2H-SiGe, (101̄0) face, hydrogen-terminated film, 13.5 Å thick / GGA-PBEsol / slab thickness between the outermost non-H nuclei: 11.18 Å / closest contact distance among atoms other than hydrogen: 2.383 Å
4H-SiC, (101̄0) face, hydrogen-terminated film, 5.4 Å thick / GGA-PBE / slab thickness between the outermost non-H nuclei: 4.434 Å / closest contact distance among atoms other than hydrogen: 1.883 Å